{"compound": "VCrO₃", "space_group": "R3c", "system": "start: r²SCAN", "method": "spin-polarised G₀W₀@r²SCAN", "lowest empty d level relative to the conduction band minimum (G0W0 on top of r²SCAN) [eV]": 0.00}